Calculated properties

At the DFT (r2SCAN) level, CrPuS3 [Pnma] shows a states at the Fermi level of 0.077 per eV per atom.